Calculated properties

| compound | system | theory | remark | C 1s binding energy shift relative to C bonded to H, 2 C and Hf in gas-phase HfCp(NMe2)3 [eV] | initial-state part of the C 1s shift (relative to C bonded to H, 2 C and Hf in gaseous HfCp(NMe2)3) [eV] | final-state (screening) part of the C 1s shift (relative to C bonded to H, 2 C and Hf in gaseous HfCp(NMe2)3) [eV] |
|---|---|---|---|---|---|---|
| α-cristobalite SiO2 (101) with silanol number αOH = 4.9 nm⁻² (single silanols) | C atom (in C9H17HfN2O3; bonded to H and 2 C; C-C 1.34 to 1.49 Å) of the adsorbed product of the step O-Hf(C5H5)(NMe2)2* + O3 → O-Hf(NMe2)2(C5H5O3)* (earlier: HfCp(NMe2)3 binds at O-H and loses NMe2 as HNMe2), coverage 0.61 per nm² | r²SCAN ΔSCF on r²SCAN+rVV10 geometries | not checked against measurements; the product may have lower forms | -0.61 | -0.05 | -0.56 |